First-principles data

Calculations on NaCl-type thulium monosulfide with r²SCAN+U yield an energy of the trivalent state above the divalent one of -0.18 eV per ion and a shrinkage in volume from the divalent to the trivalent state of 13.9 %.